O replacing N (site 4 of 6) in GaSc2Al3N6 in Amm2, No. 38 (site fraction 1/12) was studied in GGA-PBEsol, where its cell parameter a equals 4.296 angstrom, its unit-cell edge length b equals 4.263 angstrom, its lattice constant c equals 12.60 angstrom, its mean dopant-site bond length (CN = 6) equals 2.181 angstrom and its ΔV_atom/V_atom equals 0.317 %.